We ran DFT (r2SCAN) on Mn2Pt5Zn (P4/mmm) and found that its shear modulus is 79 GPa and its Young's modulus is 211 GPa. We ran DFT (r2SCAN) on Sc₅GeS₄ (I4/m) and found that its shear modulus is 63 GPa and its Young's modulus is 156 GPa. When CrTi3S6 (R-3) is calculated with DFT (r2SCAN), the shear modulus is 55 GPa and the Young's modulus is 128 GPa. We ran r²SCAN+rVV10 on Sn₈Te₇Se (R3m) and found that its shear modulus is 25 GPa and its Young's modulus is 60 GPa. We ran r²SCAN+rVV10 on In6S7 (P21/m) and found that its shear modulus is 24 GPa and its Young's modulus is 62 GPa. When the samarium cobalt silicide SmCo₉Si₄ (I4/mcm) is calculated with DFT (r2SCAN), the shear modulus is 77 GPa and the Young's modulus is 205 GPa. We ran DFT (r2SCAN) on the La-Tl compound La₃Tl (Pm3̄m) and found that its shear modulus is 21 GPa and its Young's modulus is 53 GPa. When pyrochlore Y2Ti2O7 (Fd-3m) is calculated with r²SCAN+rVV10, the shear modulus is 112 GPa and the Young's modulus is 286 GPa. When the Y-Cu-Zn compound YCu₄Zn₂ (I4/mmm) is calculated with DFT (r2SCAN), the shear modulus is 42 GPa and the Young's modulus is 111 GPa. We ran DFT (r2SCAN) on ScCrOS₂ (Pnma) and found that its shear modulus is 31 GPa and its Young's modulus is 83 GPa. We ran r²SCAN+rVV10 on the thallium vanadium selenide Tl₃VSe₄ (I4̄3m) and found that its shear modulus is 9 GPa and its Young's modulus is 24 GPa. When the tin sulfide Sn₅S₆ (C2/m) is calculated with r²SCAN+rVV10, the shear modulus is 22 GPa and the Young's modulus is 56 GPa. We ran DFT (r2SCAN) on the Sr-Al compound Sr₅Al₆ (P6̄m2) and found that its shear modulus is 22 GPa and its Young's modulus is 55 GPa. When Ni₂Ge₃O₈ (R3̄m) is calculated with r²SCAN+U, the shear modulus is 82 GPa and the Young's modulus is 203 GPa. We ran DFT (r2SCAN) on CoTa2O6 (P42/mnm) and found that its shear modulus is 90 GPa and its Young's modulus is 236 GPa. When Cr3Si-type Zr₃Hg is calculated with DFT (r2SCAN), the shear modulus is 64 GPa and the Young's modulus is 161 GPa. When Ba4In2Te2S5 (P4/mbm) is calculated with r²SCAN+rVV10, the shear modulus is 22 GPa and the Young's modulus is 55 GPa. We ran r²SCAN+rVV10 on ScGa2S4 (R-3m) and found that its shear modulus is 19 GPa and its Young's modulus is 48 GPa. We ran DFT (r2SCAN) on sodium triniobate (Ibam) and found that its shear modulus is 53 GPa and its Young's modulus is 145 GPa. When the magnesium nickel antimonide MgNi₂Sb (Fm3̄m) is calculated with DFT (r2SCAN), the shear modulus is 46 GPa and the Young's modulus is 123 GPa. When zinc rhodium oxide (Fd3̄m) is calculated with DFT (r2SCAN), the shear modulus is 63 GPa and the Young's modulus is 171 GPa. We ran DFT (r2SCAN) on the thulium yttrium oxide TmYO₃ (C2) and found that its shear modulus is 70 GPa and its Young's modulus is 184 GPa. We ran DFT (r2SCAN) on NaInS2 (R-3m) and found that its shear modulus is 33 GPa and its Young's modulus is 82 GPa. When NiSbO₄ (Cmmm) is calculated with DFT (r2SCAN), the shear modulus is 63 GPa and the Young's modulus is 172 GPa.